crystal & space group & case & theory & remark & result \\
\hline
iron(III) arsenate & Pmn2_1, orthorhombic & point defect Sn_Fe, 1 in every 4 substituted & vdW-DF2 & not the ground state & total magnetic moment per cell 14 μ_B; max. atomic spin moment ms 3.869 μ_B \\
Y5Ge3 & P63/mcm & Ga substituting for Ge, 1 in 12 & vdW-DF-cx & - & DOS near EF (about ±0.4 eV) 0.646 states/eV per atom \\
BaAg5Zn2 (010) & Immm, orthorhombic & film thickness 3.8 Å & WC & doubtful & DOS near EF (about ±0.2 eV) 0.606 states/eV per atom \\
gupeiite (triiron silicide) & - & point defect Hf_Fe (next to 4 Fe and 4 Si), 1 in every 24 substituted & PET-OMat-S (machine-learned potential) & - & substitutional energy 1.39 eV \\